r²SCAN+D3(BJ)-ATM run on Ca2ZnO3 (No. 62) finished: m_e* = 0.40 m0
HSE06 run on PdCu4Sb (No. 216) finished: near-Fermi-level density of states (DOS, window half-width ≈ 0.2 eV) = 0.349 states/eV per atom
PBEsol run on Y2Pt3PdZn2 (No. 156) finished: bulk modulus = 134 GPa
SCAN run on Rb2Na2ZrS3Se (No. 1) (remark: doubtful: it includes the strain energy of another functional's geometry) finished: formation energy per atom = -1.52 eV per atom
HSE06 run on Mg2Pt (No. 140), on the lattice of Mg2Ni finished: near-Fermi-level density of states (DOS, window half-width ≈ 0.2 eV) = 0.137 states/eV per atom
AM05 run on CdHgS2 (R3m) finished: cell volume per atom = 25.4 Å³/atom
PBEsol run on Hf2InN (R3m) (remark: without LO-TO splitting) finished: highest optical phonon frequency at Γ = 534 cm^-1
PET-OMat-S (machine-learned potential) run on Mn4Al3GaGe4 (I4mm) finished: C44 = 59.14 GPa, ν_H = 0.291, polycrystalline longitudinal sound velocity = 5.619 km/s, aggregate shear-wave velocity V_S = 3.048 km/s, Debye temperature derived from elastic moduli = 411.2 K